gas-phase abstraction reaction between Hf(N(CH3)2)4 and OH producing Hf(CH3NCH2)(N(CH3)2)3 plus H2O by collision theory for hard spheres 5 Å across (remark: not checked against measurements; no saddle was found, and the real rate may be far lower; the pair may be trapped as a complex) → log10 k∞ at 100 °C (upper limit, k∞ in cm³ molecule⁻¹ s⁻¹) -9.3, log10 k∞ at 200 °C (upper limit, k∞ in cm³ molecule⁻¹ s⁻¹) -9.2, log10 k∞ at 300 °C (upper limit, k∞ in cm³ molecule⁻¹ s⁻¹) -9.2, log10 k∞ at 400 °C (upper limit, k∞ in cm³ molecule⁻¹ s⁻¹) -9.1
the gas-phase abstraction MoHCp(CO)3 + O → MoCp(CO)3 + OH by collision theory for hard spheres 5 Å across (remark: not checked against measurements; no saddle was found, and the real rate may be far lower; the pair may be trapped as a complex) → log10 k∞ at 100 °C (upper limit, k∞ in cm³ molecule⁻¹ s⁻¹) -9.2, log10 k∞ at 200 °C (upper limit, k∞ in cm³ molecule⁻¹ s⁻¹) -9.2, log10 k∞ at 300 °C (upper limit, k∞ in cm³ molecule⁻¹ s⁻¹) -9.2, log10 k∞ at 400 °C (upper limit, k∞ in cm³ molecule⁻¹ s⁻¹) -9.1
the gas-phase insertion Nb(CH3)3Cl2 + SiCl2 → Nb(SiCl3)(CH3)3Cl by collision-limit rate theory on PBE0-D3(BJ)//ωB97X-D3(BJ) (remark: the same calculation in ωB97M-V missed its lab check on rates; no saddle was found, and the real rate may be far lower; may be far slower at low pressure) → log10 k∞ at 100 °C (upper limit, k∞ in cm³ molecule⁻¹ s⁻¹) -9.6, log10 k∞ at 200 °C (upper limit, k∞ in cm³ molecule⁻¹ s⁻¹) -9.5, log10 k∞ at 300 °C (upper limit, k∞ in cm³ molecule⁻¹ s⁻¹) -9.5, log10 k∞ at 400 °C (upper limit, k∞ in cm³ molecule⁻¹ s⁻¹) -9.4
formation of CoH(tmeda)Cl and Al(CH3)2Cl from Co(tmeda)Cl2 and AlH(CH3)2 by gas-phase ligand exchange, tmeda: tetramethylethylenediamine by collision-limit rate theory on ωB97M-V//ωB97X-D3(BJ) (remark: not checked against measurements; no saddle was found, and the real rate may be far lower) → log10 k∞ at 100 °C (upper limit, k∞ in cm³ molecule⁻¹ s⁻¹) -10.2, log10 k∞ at 200 °C (upper limit, k∞ in cm³ molecule⁻¹ s⁻¹) -9.9, log10 k∞ at 300 °C (upper limit, k∞ in cm³ molecule⁻¹ s⁻¹) -9.8, log10 k∞ at 400 °C (upper limit, k∞ in cm³ molecule⁻¹ s⁻¹) -9.7